compound & symmetry & system & method & remark & result \\
\hline
Ba$_3$ZrRu$_2$O$_9$ & P6$_3$/mmc, no. 194 & Bi-on-Ru substitution, substitution level 1/4 & SevenNet-l3i5 (machine-learned potential) & - & ΔE$_{sub}$ 0.57 eV \\
K$_2$PtSb$_2$ & Cmcm, no. 63 & - & HISS & - & CBM effective mass 0.20 m0 \\
ordered Mg$_{1.5}$Zn$_{0.5}$Au & P4/mmm, no. 123 & - & r2SCAN & - & lattice parameter a 3.317 Å; c 9.512 Å \\
CrAl3 & I4/mmm & - & r2SCAN & - & DOS within ~0.4 eV of E$_F$ 0.283 states/eV per atom; maximum local spin moment 2.861 Bohr magnetons \\
Al$_6$As$_5$Sb & Pmm2, no. 25 & neutral Al-site vacancy (site 2 of 4), pure-element reservoirs, 48-atom supercell & PBEsol & - & defect formation enthalpy ΔH$_f$ 3.91 eV \\
MgY$_2$ScC & P4/mmm, no. 123 & - & TM & - & DOS within ~0.4 eV of E$_F$ 0.918 states/eV per atom \\
In$_3$Se$_4$ & R$\bar{3}$m, no. 166 & Al-on-In substitution (3-fold site), substitution level 1/12 & rVV10 & - & DOS within ~0.4 eV of E$_F$ 0.201 states/eV per atom \\
Ta4TiV3Fe4 & P2/m & - & PBEsol & - & DOS within ~0.4 eV of E$_F$ 1.143 states/eV per atom; shear modulus (VRH average) 86.46 GPa; modulus of elasticity (Hill average) 231.3 GPa; largest normal-mode wavenumber at the simulation cell's Brillouin-zone center 405.1 cm^-1; enthalpy of mixing ΔH$_{mix}$ from the Imma end members TaVFe and TaTiFe 5.827 meV atom⁻¹; Hill-averaged Poisson ratio 0.337 \\
MoO3-II & P21/m & Pd substituting for Mo, 1 in 8 & r2SCAN+rVV10 & - & ΔE$_{sub}$ 10.07 eV \\
Co2Sb3 & R-3c & (10-11) surface, 5.2 Å film & r2SCAN & - & DOS within ~0.2 eV of E$_F$ 1.002 states/eV per atom \\
MgZnBi & - & neutral Zn vacancy in a sheet, 24-atom cell, from the pure elements & HSE06 & doubtful: it includes the strain energy of another functional's geometry & defect formation enthalpy ΔH$_f$ -0.38 eV \\
Mg$_3$Pd(11$\bar{2}$0) slab & P6$_3$/mmc, no. 194 & 11.5 Å thick film & HSE06 & doubtful: it includes the strain energy of another functional's geometry & surface energy γ 0.90 J/m2 \\
YScAlInN4 & P2/m & - & PBEsol & - & orientationally averaged effective hole mass (harmonic average) 0.813 m0; shear modulus (VRH average) 111.6 GPa; modulus of elasticity (Hill average) 281.7 GPa; largest normal-mode wavenumber at the simulation cell's Brillouin-zone center 623.5 cm^-1; enthalpy of mixing ΔH$_{mix}$ from the P2/m end members YSc$_2$InN$_4$ and YAl$_2$InN$_4$ 11.79 meV atom⁻¹; Hill-averaged Poisson ratio 0.262 \\
La2AsSe & P4/mmm & neutral Se interstitial, 32-atom cell & r2SCAN & - & DOS within ~0.4 eV of E$_F$ 0.344 states/eV per atom \\
Ca$_5$InSi$_2$ & Fmmm, no. 69 & neutral Si-site vacancy, supercell of 32 atoms & PBEsol & - & DOS within ~0.4 eV of E$_F$ 0.581 states/eV per atom \\
Sr$_3$CaCu$_2$Sb$_2$ & P$\bar{4}$m2, no. 115 & - & HSE12s & - & calculated E$_g$ 0.29 eV \\
CaCuF6 & R-3 & neutral Ca vacancy, 32-atom cell & HISS & - & net magnetic moment of the simulation cell (spin only) 2 Bohr magnetons; maximum local spin moment 1.386 Bohr magnetons \\
Ba$_2$Pd$_4$SbS$_7$ & P1, no. 1 & distant pair & PBEsol & doubtful: the reference from which the result counts may be unsound & pair association energy (negative favors association) -1.123 eV \\
CrCo2Zn2 & I4/mmm & - & r2SCAN & - & lattice parameter a 2.583 Å; c 17.31 Å \\
YPd$_4$P$_2$ & C2/m, no. 12 & Ni-on-Pd substitution (site 2 of 2), substitution level 1/16 & HISS & - & DOS within ~0.4 eV of E$_F$ 0.268 states/eV per atom \\
In2PSb & Pm & neutral P vacancy (site 1 of 3), 24-atom cell, from the pure elements & LDA & doubtful: it includes the strain energy of another functional's geometry & defect formation enthalpy ΔH$_f$ 2.13 eV \\
RhSnPb & Ima2 & - & PBEsol & - & DOS within ~0.4 eV of E$_F$ 0.478 states/eV per atom; enthalpy of mixing ΔH$_{mix}$ from the I4/mcm end members RhSn$_2$ and RhPb$_2$ 17.02 meV atom⁻¹ \\
Hf$_2$RhAu$_3$ & P4mm, no. 99 & Zr-on-Hf substitution (next to 6 Au and 4 Rh), substitution level 1/8 & r2SCAN+rVV10 & - & DOS within ~0.4 eV of E$_F$ 0.412 states/eV per atom \\
Ti$_5$Sn$_3$ & P6$_3$/mcm, no. 193 & Rh-on-Ti substitution (8-fold site), substitution level 1/20 & HSEsol & - & DOS within ~0.4 eV of E$_F$ 0.522 states/eV per atom \\
δ-WN & P-6m2 & Ru substituting for W, 1 in 18 & MS1 & doubtful: it includes the strain energy of another functional's geometry & ΔE$_{sub}$ -0.17 eV \\
CaZnIn(10$\bar{1}$0) slab & P$\bar{6}$2m, no. 189 & 12.6 Å thick film & HSE06 & doubtful: it includes the strain energy of another functional's geometry & surface energy γ 0.73 J/m2 \\
PdCrO$_4$(110) slab & I4$_1$md, no. 109 & 8.9 Å thick film & r2SCAN+rVV10 & - & work function Φ 6.59 eV \\
KN$_3$(11$\bar{2}$0) slab & R$\bar{3}$m, no. 166 & 10.3 Å thick film & PBEsol+D3(BJ) & - & valence band maximum below the vacuum level 4.79 eV \\
ScO(11$\bar{2}$0) slab & R$\bar{3}$m, no. 166 & 6.6 Å thick film & PBEsol & - & surface energy γ 1.11 J/m2 \\
Cs$_2$AgPbBr$_3$Cl$_3$ & Fmm2, no. 42 & - & HSE06 & - & DOS within ~0.4 eV of E$_F$ 0.131 states/eV per atom \\
Sr2MgS3 & P-3m1 & (10-10) surface, 14.0 Å film & TASK & - & valence band maximum below the vacuum level 4.35 eV \\
TaCo$_6$Al$_5$ & Cmmm, no. 65 & - & PBEsol & - & DOS within ~0.4 eV of E$_F$ 0.566 states/eV per atom; degree of spin polarisation around E$_F$ 21.60 %; shear modulus (VRH average) 95.78 GPa; modulus of elasticity (Hill average) 247.4 GPa; maximum local spin moment 0.427 Bohr magnetons; Hill-averaged Poisson ratio 0.291 \\